Relaxed structures from a DFT study of a regular Si-O bond near the interface of amorphous Al2O3 on amorphous SiO2

They can include metastable forms and reference structures, such as a clean host or a free molecule. Learned potentials proposed many of the starting structures, and made any amorphous part.

A reaction's end (Al52H2O149Si35), relaxed in r2SCAN:
238
Lattice="11 0 0 0 11 0 0 0 24.3453" pbc="T T T"
Al 2.374 8.471 0.009
Al 5.364 1.036 0.104
Al 2.489 2.933 0.1
O 2.878 6.379 0.186
Si 7.118 7.476 0.227
O 1.02 1.989 0.299
O 4.174 8.772 0.302
Si 8.878 5.211 0.397
O 4.082 2.201 0.457
O 2.351 10.352 0.544
Al 5.976 4.878 0.568
Al 0.826 0.253 0.696
Al 10.495 2.849 0.794
O 9.455 1.545 1.142
O 7.626 4.394 1.104
O 6.057 6.602 1.156
Al 9.842 7.798 1.22
O 8.088 8.366 1.222
O 9.498 6.087 1.647
Al 3.802 10.074 1.565
O 5.124 0.231 1.707
O 2.627 3.716 1.723
O 1.868 8.065 1.665
Al 2.373 6.383 1.909
Al 4.167 2.983 2.136
O 5.413 4.166 2.055
O 10.898 3.569 2.363
Al 8.49 1.311 2.523
O 0.591 10.914 2.45
O 10.505 8.573 2.583
Al 7.41 9.136 2.819
Al 1.237 9.25 2.842
O 7.483 10.878 2.755
O 1.165 5.573 2.877
Al 5.428 6.824 2.902
O 5.798 8.51 2.943
O 7.067 2.317 3.047
Al 7.116 4.153 2.975
Al 10.305 5.181 2.96
Al 1.51 3.727 3.139
O 3.052 9.935 3.142
Al 5.921 0.903 3.233
O 3.677 6.487 3.163
O 4.418 2.038 3.593
O 8.747 4.418 3.663
Al 0.288 0.949 3.85
O 1.652 2.041 3.836
O 9.566 1.417 3.928
O 6.359 5.654 3.907
O 8.382 8.418 4.073
O 10.168 6.293 4.304
Al 10.196 8.025 4.318
O 2.747 4.121 4.39
O 0.98 8.588 4.471
Al 3.872 10.33 4.642
O 5.555 10.882 4.669
Al 3.051 5.792 4.758
Al 3.157 2.396 4.943
Al 9.115 5.21 5.317
Al 9.403 2.38 5.408
O 10.891 3.281 5.421
O 0.212 10.966 5.375
O 3.005 0.6 5.53
O 3.601 8.829 5.556
Al 6.226 5.967 5.75
O 4.417 5.718 5.807
Al 7.896 8.239 5.792
Al 1.904 8.385 5.901
O 8.361 3.657 6.038
O 8.001 6.413 5.984
O 2.015 6.64 6.088
O 7.967 10.063 6.106
Al 6.498 0.056 6.229
O 6.107 7.753 6.168
O 9.844 8.386 6.165
Al 9.696 10.439 6.426
Al 1.57 0.268 6.464
O 6.55 1.686 6.648
O 3.529 2.998 6.648
O 9.488 1.246 6.738
O 10.282 5.467 6.681
Al 4.72 8.55 6.878
Al 10.988 3.932 7.02
O 6.122 4.629 7.019
Al 7.117 3.192 7.174
O 1.724 9.647 7.175
Al 4.366 4.548 7.253
O 5.605 10.009 7.279
Al 9.835 6.863 7.642
O 1.284 1.49 7.692
O 1.562 4.246 7.668
Al 1.863 5.953 7.782
O 10.132 10.507 8.176
Al 10.523 1.333 8.322
Al 2.547 2.845 8.263
O 3.561 5.884 8.319
O 10.126 3.123 8.376
O 0.462 6.795 8.459
O 8.788 8.104 8.529
O 3.925 8.766 8.499
O 8.696 5.677 8.732
Al 2.406 9.601 8.837
O 4.275 3.585 8.942
O 7.338 3.308 8.994
Al 5.74 9.584 9.008
Al 9.003 9.692 9.24
Al 8.974 4.043 9.357
Al 7.747 6.986 9.406
O 7.369 10.324 9.38
O 6.197 7.884 9.617
O 5.092 0.067 9.749
O 1.113 8.767 9.687
Al 5.793 3.614 9.886
O 2.508 10.979 9.933
O 1.983 2.841 9.978
Al 3.7 5.449 10.119
O 10.897 1.086 10.177
O 1.843 5.547 10.259
Al 0.728 7.033 10.261
H 0.711 9.352 10.347
O 5.533 5.271 10.435
Al 6.7 0.587 10.555
Al 1.646 1.349 10.829
O 9.676 9.888 10.83
O 8.329 1.189 10.948
O 9.716 4.107 10.93
O 10.177 7.162 11.035
O 7.699 6.645 11.137
Al 4.012 10.769 11.111
Si 9.73 0.447 11.203
O 5.924 2.349 11.155
O 3.963 6.936 11.187
Al 5.84 6.937 11.235
Al 1.632 4.088 11.414
O 1.496 7.806 11.816
O 3.379 4.085 11.914
O 3.628 9.328 11.993
O 5.845 10.808 11.955
O 3.068 0.906 12.105
Si 9.006 6.984 12.098
O 0.989 2.488 12.223
Si 3.126 7.866 12.243
O 7.553 3.916 12.353
Si 9.131 4.232 12.427
H 0.887 7.783 12.561
O 10.295 0.653 12.706
Si 6.436 2.839 12.68
O 1.167 5.18 12.764
O 5.992 7.698 12.831
O 9.272 5.708 13.044
O 8.569 8.172 13.101
Si 10.858 2.046 13.333
Si 6.113 0.101 13.523
O 6.881 1.541 13.544
O 9.763 3.193 13.46
O 5.332 3.649 13.52
Si 3.726 3.774 13.491
Si 3.235 0.861 13.743
O 2.93 7.205 13.686
Si 7.103 8.31 13.832
Si 1.965 5.877 13.968
O 3.133 2.408 14.14
O 4.654 0.251 14.199
O 6.942 9.906 14.166
O 3.111 4.863 14.518
O 2.081 10.98 14.451
O 0.27 1.757 14.854
O 0.821 6.413 14.963
O 7.102 7.62 15.297
Si 1.071 0.568 15.587
O 0.095 10.438 16.165
Si 0.041 6.505 16.355
O 9.842 5.425 16.504
O 10.409 7.983 16.548
O 1.947 1.206 16.767
Si 6.887 7.743 16.895
O 5.427 7.128 17.249
Si 10.678 9.378 17.315
O 7.074 9.327 17.356
O 1.125 6.218 17.503
O 8.167 1.103 17.634
O 7.845 6.677 17.648
O 1.631 3.625 17.722
Si 8.878 5.452 17.817
O 3.154 8.077 17.812
O 8.234 3.942 17.943
Si 1.861 2.083 18.103
Si 7.933 10.515 18.133
O 9.413 9.891 18.158
O 3.441 5.501 18.338
Si 4.218 6.941 18.276
Si 1.866 5.091 18.368
O 0.812 9.173 18.427
Si 8.036 2.46 18.594
O 3.251 1.951 18.926
Si 2.317 8.937 18.88
O 3.046 10.355 19.013
O 0.716 1.413 19.071
O 9.774 5.92 19.091
O 6.534 2.269 19.205
O 7.221 10.738 19.588
O 1.145 5.058 19.828
O 4.706 7.219 19.815
Si 3.371 0.652 19.892
O 9.069 2.376 19.869
Si 6.357 0.987 20.198
O 2.35 8.136 20.291
O 4.849 0.522 20.425
Si 10.703 5.593 20.381
Si 0.735 1.178 20.693
Si 3.668 7.542 21.029
O 2.269 0.797 21.092
O 10.68 0.096 21.239
Si 9.707 2.99 21.244
O 9.749 4.579 21.207
O 0.266 2.554 21.384
O 0.047 6.72 21.449
O 6.779 1.473 21.649
O 3.357 6.239 21.912
O 4.324 8.673 21.982
O 9.908 8.855 22.117
Si 9.982 10.4 22.54
O 8.921 2.499 22.564
Si 0.048 7.815 22.618
O 8.483 10.935 22.837
Si 7.788 1.39 22.889
O 1.54 8.379 22.871
O 2.483 4.104 23.218
Si 3.417 5.403 23.288
Si 5.05 9.203 23.295
O 5.14 10.776 23.316
O 6.455 8.411 23.478
O 4.953 4.952 23.574
O 8.005 6.299 23.857
O 10.806 10.504 23.908
O 10.568 7.353 24.093
O 6.919 1.726 24.206
O 9.99 4.241 24.205

A reaction's end (Al52H2O149Si35), relaxed in r2SCAN:
238
Lattice="11 0 0 0 11 0 0 0 24.3453" pbc="T T T"
Al 2.385 8.402 0.045
Al 5.355 0.991 0.131
Al 2.497 2.899 0.147
O 2.874 6.328 0.199
Si 7.124 7.402 0.248
O 1.044 1.939 0.371
Si 8.894 5.136 0.412
O 4.191 8.691 0.352
O 4.074 2.151 0.51
Al 5.991 4.801 0.586
O 2.385 10.282 0.602
Al 0.879 0.201 0.763
Al 10.512 2.792 0.851
O 7.644 4.334 1.139
O 9.438 1.517 1.183
O 6.062 6.529 1.177
Al 9.849 7.748 1.229
O 8.089 8.296 1.247
O 9.548 6.023 1.642
Al 3.84 9.992 1.618
O 5.138 0.181 1.737
O 1.861 7.984 1.694
O 2.63 3.687 1.775
Al 2.379 6.301 1.935
O 5.429 4.093 2.078
Al 4.164 2.933 2.19
O 10.912 3.528 2.404
O 0.615 10.845 2.51
Al 8.504 1.254 2.575
O 10.514 8.512 2.603
Al 7.406 9.081 2.829
O 7.491 10.823 2.786
Al 5.426 6.765 2.917
O 5.792 8.456 2.941
Al 1.254 9.171 2.881
Al 7.125 4.098 3.002
Al 10.313 5.133 2.995
O 1.185 5.522 2.956
O 7.078 2.259 3.1
Al 1.509 3.666 3.205
O 3.681 6.421 3.182
O 3.064 9.854 3.186
Al 5.92 0.85 3.265
O 4.408 1.976 3.642
O 8.752 4.374 3.686
Al 0.312 0.852 3.93
O 1.646 1.977 3.905
O 6.359 5.6 3.924
O 9.594 1.346 3.975
O 8.38 8.366 4.084
O 10.162 6.251 4.332
Al 10.191 7.979 4.337
O 2.753 4.05 4.446
O 0.973 8.531 4.519
Al 3.855 10.265 4.696
O 5.541 10.815 4.681
Al 3.014 5.741 4.78
Al 3.145 2.32 5.01
Al 9.402 2.355 5.422
O 10.863 3.308 5.42
Al 9.125 5.172 5.352
O 0.232 10.876 5.464
O 2.982 0.511 5.611
O 3.555 8.777 5.623
O 4.393 5.692 5.817
Al 6.208 5.919 5.757
Al 7.878 8.196 5.793
O 7.991 6.37 6.011
Al 1.866 8.303 5.977
O 8.357 3.631 6.054
O 1.978 6.562 6.132
O 6.097 7.712 6.142
O 7.972 10.022 6.104
Al 6.503 0.015 6.221
O 9.828 8.326 6.194
Al 9.686 10.406 6.464
Al 1.579 0.137 6.599
O 6.549 1.652 6.614
O 3.513 2.933 6.712
O 10.291 5.468 6.733
O 9.478 1.216 6.752
Al 4.73 8.499 6.894
Al 10.984 3.918 7.035
O 6.079 4.577 7.019
Al 7.098 3.158 7.157
Al 4.315 4.529 7.269
O 1.675 9.491 7.347
O 5.61 9.97 7.255
Al 9.817 6.902 7.624
O 1.236 1.45 7.698
O 1.548 4.208 7.711
Al 1.839 5.924 7.864
O 10.119 10.471 8.213
Al 10.488 1.32 8.34
Al 2.496 2.764 8.302
O 3.551 5.878 8.329
O 10.107 3.116 8.376
O 0.456 6.947 8.464
O 4.003 8.738 8.521
O 8.787 8.117 8.561
O 8.704 5.687 8.754
O 7.336 3.308 8.955
O 4.224 3.622 9.002
Al 2.441 9.384 8.994
Al 5.707 9.598 8.996
Al 8.947 9.709 9.279
Al 8.963 4.039 9.359
Al 7.728 6.992 9.395
O 7.32 10.349 9.36
O 6.202 7.899 9.604
O 5.068 0.151 9.668
Al 5.816 3.658 9.837
O 2.482 10.894 9.869
O 1.902 2.637 9.995
Al 3.71 5.323 10.123
O 1.756 5.424 10.144
O 10.769 1.1 10.177
Al 0.685 6.856 10.239
O 1.901 8.197 10.276
O 5.624 5.297 10.399
Al 6.631 0.669 10.472
O 8.223 1.351 10.755
Al 1.51 1.098 10.906
O 9.754 4.173 10.918
O 9.5 9.986 10.908
Al 4.015 10.866 11.046
O 5.885 2.449 11.131
O 7.789 6.778 11.13
O 3.994 6.851 11.127
Si 9.548 0.576 11.184
Al 5.85 6.974 11.216
O 10.341 7.346 11.181
Al 1.517 3.904 11.273
Si 2.944 8 11.588
O 3.318 4.144 11.687
O 3.746 9.327 11.787
H 0.193 9.9 11.76
O 5.814 10.948 11.92
O 1.005 10.408 11.966
O 3.122 1.006 12.058
Si 9.056 7.143 12.126
O 0.901 2.346 12.256
O 7.6 4.009 12.295
Si 9.173 4.363 12.424
O 0.912 4.999 12.547
Si 6.423 2.996 12.615
O 9.868 0.851 12.741
O 2.006 7.431 12.765
O 6.02 7.773 12.781
H 1.171 10.377 12.922
O 9.264 5.84 13.044
O 8.583 8.325 13.117
Si 3.698 4.05 13.282
Si 10.706 2.093 13.359
O 5.303 3.903 13.358
Si 6.083 0.267 13.484
O 6.846 1.713 13.511
O 9.79 3.382 13.522
Si 1.638 6.017 13.532
Si 3.249 1.138 13.684
Si 7.083 8.44 13.784
O 3.106 2.713 14.017
O 3.058 5.339 14.031
O 6.871 10.036 14.12
O 4.644 0.512 14.189
O 2.1 0.234 14.4
O 0.667 6.437 14.734
O 0.092 1.714 14.876
O 7.063 7.735 15.241
Si 1.054 0.645 15.589
O 0.284 10.351 16.123
Si 10.985 6.526 16.177
O 9.809 5.435 16.426
O 10.338 7.995 16.42
O 1.853 1.322 16.789
Si 6.88 7.845 16.835
O 5.411 7.293 17.233
Si 10.698 9.336 17.242
O 1.153 6.287 17.257
O 7.103 9.421 17.29
O 8.161 1.195 17.583
O 7.811 6.732 17.551
O 1.72 3.748 17.654
Si 8.856 5.524 17.745
O 8.206 4.021 17.949
O 3.215 8.324 17.912
O 9.461 9.996 18.019
Si 1.884 2.224 18.112
Si 7.974 10.596 18.055
Si 1.871 5.245 18.237
O 3.43 5.689 18.258
Si 4.229 7.111 18.286
O 0.721 8.977 18.425
Si 8.02 2.523 18.577
O 3.315 1.999 18.838
O 9.768 6.07 18.978
Si 2.211 8.987 18.983
O 0.76 1.712 19.188
O 6.533 2.287 19.218
O 2.628 10.506 19.241
O 7.303 10.768 19.533
O 1.128 5.235 19.688
O 9.066 2.418 19.836
O 4.722 7.257 19.841
Si 3.342 0.777 19.905
Si 6.348 0.947 20.135
O 4.846 0.391 20.203
Si 10.685 5.731 20.271
O 2.337 8.104 20.337
Si 0.81 1.387 20.797
O 9.736 4.691 21.056
Si 3.666 7.51 21.056
O 2.397 1.217 21.173
Si 9.591 3.122 21.216
O 10.981 0.096 21.277
O 0.004 6.819 21.389
O 6.639 1.327 21.647
O 0.088 2.601 21.574
O 3.369 6.184 21.918
O 4.303 8.62 22.042
O 9.928 8.963 22.118
O 8.572 2.826 22.431
Si 10.117 10.502 22.534
Si 0.02 7.863 22.608
O 8.685 0.218 22.725
Si 7.721 1.503 22.817
O 1.531 8.352 22.915
O 2.486 4.055 23.249
Si 3.424 5.353 23.302
Si 5.053 9.139 23.343
O 5.127 10.712 23.365
O 6.466 8.353 23.505
O 4.956 4.898 23.598
O 8.004 6.219 23.879
O 10.846 10.505 23.958
O 10.499 7.357 24.054
O 6.881 1.725 24.176
O 10.003 4.156 24.221

A reaction's end (Al52H2O149Si35), relaxed in r2SCAN:
238
Lattice="11 0 0 0 11 0 0 0 24.3453" pbc="T T T"
Al 2.389 8.409 0.029
Al 5.354 0.994 0.124
Al 2.5 2.908 0.121
O 2.883 6.343 0.19
Si 7.126 7.42 0.247
O 1.044 1.952 0.349
O 4.194 8.701 0.34
Si 8.893 5.151 0.405
O 4.075 2.156 0.491
Al 5.998 4.822 0.58
O 2.389 10.297 0.572
Al 0.883 0.212 0.739
Al 10.513 2.804 0.834
O 7.647 4.345 1.132
O 9.442 1.527 1.167
O 6.066 6.547 1.179
Al 9.851 7.76 1.228
O 8.094 8.313 1.244
O 9.534 6.039 1.64
Al 3.835 10.008 1.595
O 5.143 0.184 1.728
O 2.64 3.707 1.741
O 1.873 8.005 1.681
Al 2.389 6.323 1.931
O 5.431 4.113 2.068
Al 4.17 2.949 2.162
O 10.908 3.532 2.393
O 0.621 10.857 2.485
Al 8.508 1.269 2.561
O 10.524 8.521 2.6
Al 7.419 9.09 2.837
O 7.501 10.833 2.782
O 1.168 5.536 2.898
Al 5.433 6.775 2.924
Al 1.261 9.185 2.87
Al 7.128 4.106 2.998
Al 10.311 5.142 2.979
O 5.807 8.462 2.956
O 7.082 2.27 3.085
Al 1.518 3.697 3.164
O 3.683 6.443 3.198
O 3.069 9.869 3.164
Al 5.93 0.86 3.254
O 4.42 1.989 3.611
O 8.755 4.384 3.686
Al 0.319 0.885 3.889
O 1.661 2.003 3.854
O 6.353 5.6 3.933
O 9.6 1.367 3.958
O 8.399 8.37 4.086
O 10.183 6.248 4.328
Al 10.212 7.976 4.332
O 2.766 4.085 4.4
O 0.999 8.522 4.504
Al 3.872 10.276 4.668
O 5.556 10.826 4.677
Al 3.058 5.75 4.811
Al 3.154 2.345 4.957
Al 9.433 2.349 5.428
O 10.908 3.276 5.435
Al 9.144 5.17 5.352
O 0.242 10.894 5.414
O 2.997 0.535 5.56
O 3.58 8.787 5.591
Al 6.234 5.919 5.77
Al 7.908 8.187 5.8
O 4.416 5.702 5.873
O 8.011 6.365 6.003
Al 1.893 8.317 5.961
O 8.394 3.623 6.065
O 6.122 7.715 6.15
O 7.984 10.011 6.115
Al 6.513 0.006 6.226
O 2.03 6.584 6.173
O 9.864 8.332 6.181
Al 9.709 10.397 6.437
Al 1.59 0.174 6.532
O 6.576 1.643 6.611
O 3.508 2.962 6.633
O 9.506 1.202 6.747
O 10.322 5.457 6.723
Al 4.739 8.5 6.871
Al 0.024 3.912 7.04
O 6.127 4.571 7.023
Al 7.13 3.142 7.166
Al 4.369 4.496 7.301
O 1.705 9.546 7.288
O 5.604 9.972 7.269
Al 9.879 6.878 7.644
O 1.288 1.437 7.701
O 1.582 4.223 7.722
Al 1.896 5.928 7.905
O 10.144 10.45 8.182
Al 10.527 1.286 8.335
Al 2.569 2.779 8.254
O 10.151 3.083 8.376
O 3.591 5.801 8.448
O 0.498 6.908 8.506
O 8.799 8.085 8.522
O 3.983 8.695 8.499
O 8.744 5.657 8.748
O 4.313 3.424 8.884
Al 2.452 9.466 8.924
O 7.37 3.269 8.974
Al 5.729 9.539 9.001
Al 8.963 9.679 9.227
Al 8.993 4.01 9.342
O 7.335 10.333 9.341
Al 7.787 6.96 9.403
O 6.236 7.843 9.611
Al 5.803 3.592 9.823
O 5.059 10.993 9.774
O 1.915 2.732 9.939
O 2.477 10.906 9.945
O 10.829 1.004 10.184
O 1.63 8.473 10.155
Al 3.701 5.45 10.305
O 1.806 5.512 10.257
Al 0.749 6.944 10.318
O 5.574 5.242 10.404
Al 6.657 0.566 10.556
Al 1.589 1.236 10.814
O 9.542 9.818 10.841
O 9.775 4.099 10.899
O 8.276 1.153 10.98
H 1.944 8.879 10.99
O 5.891 2.359 11.117
O 7.818 6.688 11.143
Si 9.658 0.364 11.22
Al 5.954 6.921 11.235
O 10.336 7.189 11.219
Al 3.999 10.748 11.158
Al 1.488 3.936 11.264
O 4.135 6.842 11.475
O 3.29 4.126 11.709
O 3.424 9.281 11.902
O 5.772 10.854 12
O 3.098 0.949 12.099
O 0.942 2.321 12.198
O 7.562 3.964 12.225
Si 9.083 7.019 12.179
Si 9.155 4.231 12.39
Si 6.401 2.95 12.598
O 0.813 4.832 12.631
O 1.904 7.225 12.63
Si 3.432 7.85 12.598
O 10.212 0.553 12.729
O 6.148 7.887 12.701
O 9.237 5.686 13.075
O 8.671 8.213 13.187
Si 10.781 1.96 13.313
O 5.28 3.873 13.335
Si 3.667 3.984 13.301
O 9.679 3.107 13.394
Si 6.095 0.234 13.544
O 6.819 1.695 13.531
Si 1.529 5.907 13.547
Si 3.242 1.057 13.734
Si 7.172 8.458 13.799
O 3.112 2.645 14.041
O 2.987 5.264 14.056
O 3.907 7.983 14.136
O 6.993 10.055 14.145
O 4.653 0.453 14.243
O 2.123 0.167 14.47
H 4.114 7.196 14.644
O 0.598 6.397 14.746
O 0.162 1.733 14.859
O 7.034 7.727 15.239
Si 1.055 0.618 15.604
Si 10.933 6.522 16.196
O 0.215 10.376 16.157
O 9.755 5.436 16.448
O 10.302 7.996 16.435
O 1.833 1.298 16.822
Si 6.839 7.845 16.835
O 5.356 7.286 17.189
O 1.115 6.283 17.259
Si 10.658 9.338 17.262
O 7.058 9.417 17.296
O 8.131 1.186 17.603
O 1.707 3.745 17.65
O 7.752 6.728 17.571
Si 8.806 5.526 17.768
O 3.183 8.338 17.907
O 8.166 4.019 17.974
Si 1.865 2.222 18.122
O 9.413 9.969 18.053
Si 7.935 10.586 18.073
Si 1.839 5.241 18.237
O 3.395 5.7 18.254
Si 4.194 7.122 18.274
O 0.691 8.979 18.437
Si 7.988 2.517 18.595
O 3.292 2.007 18.86
O 9.726 6.082 18.991
Si 2.184 8.997 18.987
O 0.736 1.731 19.202
O 6.501 2.282 19.231
O 2.601 10.513 19.255
O 7.258 10.759 19.548
O 1.091 5.227 19.684
O 4.713 7.271 19.819
Si 3.314 0.783 19.925
O 9.037 2.415 19.852
O 4.814 0.394 20.236
Si 6.316 0.945 20.155
Si 10.656 5.733 20.275
O 2.328 8.105 20.334
Si 0.785 1.397 20.806
Si 3.665 7.52 21.045
O 9.705 4.694 21.06
O 2.369 1.222 21.191
Si 9.567 3.125 21.227
O 10.953 0.102 21.269
O 10.993 6.815 21.391
O 0.064 2.607 21.589
O 6.625 1.336 21.66
O 3.378 6.194 21.907
O 4.309 8.629 22.028
O 9.918 8.961 22.115
O 8.557 2.829 22.448
Si 10.101 10.502 22.529
Si 0.015 7.865 22.606
O 8.668 0.213 22.724
Si 7.712 1.503 22.827
O 1.527 8.356 22.903
O 2.494 4.069 23.228
Si 3.431 5.367 23.294
Si 5.056 9.148 23.332
O 5.125 10.72 23.353
O 6.471 8.366 23.5
O 4.963 4.913 23.592
O 7.999 6.233 23.873
O 10.839 10.509 23.948
O 10.5 7.362 24.054
O 6.883 1.723 24.191
O 10.006 4.176 24.212

A reaction's end (Al52H2O149Si35), relaxed in HSE06:
238
Lattice="11 0 0 0 11 0 0 0 24.3453" pbc="T T T"
Al 5.36 0.998 0.126
Al 2.371 8.409 0.058
Al 2.497 2.898 0.158
O 2.874 6.327 0.218
Si 7.116 7.405 0.271
O 1.038 1.945 0.381
Si 8.88 5.137 0.428
O 4.172 8.711 0.359
O 4.076 2.152 0.515
Al 5.982 4.812 0.604
O 2.354 10.285 0.613
Al 0.85 0.21 0.773
Al 10.507 2.793 0.866
O 9.455 1.505 1.211
O 7.63 4.343 1.157
O 6.053 6.535 1.195
Al 9.842 7.745 1.238
O 8.085 8.291 1.267
O 9.552 6.02 1.645
Al 3.817 10.019 1.612
O 5.133 0.189 1.735
O 1.861 7.986 1.706
O 2.63 3.674 1.786
Al 2.381 6.308 1.949
O 5.424 4.091 2.09
Al 4.163 2.928 2.196
O 10.914 3.533 2.412
O 0.607 10.85 2.524
Al 8.502 1.252 2.591
O 10.517 8.509 2.606
Al 7.407 9.082 2.845
O 7.484 10.825 2.794
Al 5.426 6.764 2.936
Al 1.251 9.178 2.885
Al 7.12 4.098 3.011
Al 10.313 5.132 3.002
O 1.189 5.519 2.96
O 5.804 8.446 2.968
O 7.076 2.257 3.103
Al 1.511 3.669 3.212
O 3.681 6.422 3.196
O 3.063 9.868 3.186
Al 5.916 0.85 3.267
O 4.401 1.971 3.646
O 8.749 4.377 3.69
Al 0.307 0.858 3.942
O 1.637 1.985 3.921
O 6.354 5.593 3.934
O 9.59 1.346 3.99
O 8.392 8.378 4.093
O 10.16 6.253 4.331
Al 10.193 7.979 4.343
O 2.756 4.051 4.451
O 0.972 8.538 4.525
Al 3.852 10.279 4.696
O 5.538 10.824 4.688
Al 3.021 5.738 4.789
Al 3.139 2.323 5.016
Al 9.399 2.364 5.428
O 10.85 3.326 5.421
Al 9.126 5.174 5.355
O 0.23 10.878 5.472
O 2.975 0.517 5.614
O 3.559 8.792 5.622
O 4.395 5.695 5.826
Al 6.209 5.919 5.764
Al 7.886 8.195 5.798
O 7.989 6.37 6.009
Al 1.874 8.311 5.976
O 8.356 3.636 6.059
O 1.988 6.571 6.134
O 6.103 7.713 6.149
O 7.975 10.023 6.107
Al 6.508 0.017 6.225
O 9.826 8.323 6.199
Al 9.684 10.415 6.466
Al 1.576 0.139 6.604
O 6.563 1.651 6.617
O 3.506 2.937 6.717
O 10.29 5.476 6.734
O 9.482 1.223 6.753
Al 4.738 8.51 6.886
Al 10.972 3.925 7.038
O 6.074 4.571 7.015
Al 7.097 3.159 7.159
Al 4.315 4.528 7.274
O 1.684 9.495 7.349
O 5.62 9.973 7.26
Al 9.82 6.905 7.629
O 1.235 1.455 7.698
O 1.538 4.21 7.71
Al 1.838 5.923 7.86
O 10.112 10.481 8.211
Al 10.487 1.327 8.335
Al 2.488 2.772 8.3
O 3.543 5.868 8.33
O 10.099 3.12 8.376
O 0.46 6.94 8.47
O 4.011 8.735 8.512
O 8.797 8.12 8.566
O 8.707 5.695 8.752
O 7.332 3.319 8.953
O 4.228 3.623 9.004
Al 2.454 9.38 8.995
Al 5.712 9.586 8.999
Al 8.951 9.712 9.28
Al 8.956 4.046 9.356
Al 7.738 6.997 9.398
O 7.32 10.328 9.376
O 6.207 7.887 9.599
O 5.074 0.135 9.673
Al 5.816 3.655 9.843
O 2.489 10.89 9.868
O 1.91 2.635 9.996
Al 3.712 5.316 10.118
O 10.772 1.107 10.167
O 1.76 5.418 10.15
Al 0.69 6.849 10.244
O 1.907 8.19 10.271
O 5.623 5.291 10.4
Al 6.632 0.652 10.479
O 8.223 1.337 10.733
Al 1.513 1.096 10.901
O 9.728 4.172 10.918
O 9.517 9.991 10.902
Al 4.015 10.858 11.045
O 5.896 2.445 11.134
O 3.999 6.846 11.115
O 7.792 6.774 11.128
Si 9.553 0.581 11.169
Al 5.853 6.964 11.207
O 10.342 7.337 11.181
Al 1.534 3.9 11.278
Si 2.95 7.989 11.579
O 3.327 4.14 11.69
O 3.746 9.318 11.777
H 0.186 9.92 11.751
O 5.806 10.946 11.924
O 0.998 10.421 11.956
O 3.124 0.997 12.057
Si 9.057 7.134 12.125
O 0.905 2.343 12.249
O 7.598 3.997 12.323
Si 9.168 4.357 12.427
O 0.924 4.99 12.548
Si 6.422 2.984 12.623
O 9.862 0.863 12.723
O 2.018 7.417 12.755
O 6.017 7.76 12.77
H 1.175 10.387 12.907
O 9.263 5.834 13.041
O 8.574 8.311 13.116
Si 10.709 2.091 13.347
Si 3.702 4.04 13.284
O 5.302 3.886 13.364
Si 6.075 0.257 13.487
O 6.838 1.698 13.516
O 9.803 3.383 13.518
Si 1.65 6.009 13.529
Si 3.25 1.13 13.681
Si 7.073 8.426 13.776
O 3.108 2.703 14.011
O 3.064 5.329 14.032
O 6.861 10.021 14.11
O 4.64 0.502 14.192
O 2.099 0.227 14.39
O 0.682 6.437 14.729
O 0.085 1.694 14.859
O 7.036 7.727 15.233
Si 1.058 0.643 15.579
O 0.309 10.35 16.133
Si 0.001 6.526 16.171
O 9.823 5.441 16.419
O 10.364 7.997 16.416
O 1.857 1.345 16.761
Si 6.876 7.84 16.828
O 1.167 6.282 17.247
Si 10.714 9.334 17.243
O 5.415 7.293 17.252
O 7.114 9.414 17.273
O 7.813 6.725 17.527
O 8.163 1.19 17.558
O 1.715 3.751 17.668
Si 8.858 5.521 17.726
O 8.209 4.017 17.914
O 3.218 8.31 17.925
O 9.468 9.996 18
Si 7.981 10.592 18.031
Si 1.888 2.223 18.096
Si 1.872 5.248 18.241
O 3.432 5.682 18.268
Si 4.232 7.101 18.3
O 0.728 8.977 18.433
Si 8.024 2.522 18.544
O 3.32 1.997 18.813
O 9.754 6.065 18.969
Si 2.219 8.985 18.989
O 0.771 1.689 19.163
O 6.542 2.287 19.19
O 2.64 10.503 19.223
O 7.303 10.769 19.503
O 1.118 5.258 19.683
O 9.073 2.427 19.799
Si 3.346 0.779 19.881
O 4.721 7.242 19.855
Si 6.352 0.948 20.104
O 4.85 0.399 20.175
Si 10.672 5.739 20.264
O 2.352 8.119 20.351
Si 0.817 1.388 20.773
O 9.727 4.691 21.041
O 2.403 1.219 21.147
Si 3.671 7.508 21.07
Si 9.595 3.12 21.181
O 10.984 0.113 21.278
O 10.982 6.819 21.39
O 0.099 2.616 21.524
O 6.644 1.318 21.616
O 3.369 6.189 21.937
O 4.317 8.613 22.053
O 9.939 8.973 22.104
O 8.586 2.804 22.395
Si 10.119 10.509 22.525
Si 0.008 7.862 22.611
O 8.681 0.209 22.712
Si 7.721 1.495 22.786
O 1.518 8.335 22.931
O 2.49 4.059 23.268
Si 3.423 5.357 23.32
Si 5.048 9.145 23.356
O 5.115 10.715 23.372
O 6.459 8.364 23.539
O 4.954 4.905 23.615
O 7.986 6.219 23.9
O 10.84 10.518 23.95
O 6.883 1.722 24.143
O 10.467 7.37 24.052
O 9.972 4.142 24.235
